At the DD-RSH-CAM level, Al5O6(BO3) [Cmc21] shows a theoretical E_g^dir − E_g (DD-RSH-CAM) of 0.00 eV.
At the r2SCAN+rVV10 level, monoclinic Ga2Se3 shows a magnetization M of 0.00 μ_B/atom.
According to r2SCAN, a (010)-oriented Co19Si8B4 surface [C2] has a γ_surf of 2.55 J m⁻².
At the r2SCAN+D4, from the Fermi surface level, LaZrRh [P4/nmm] shows a mean plasma energy ħω_p of 4.39 eV.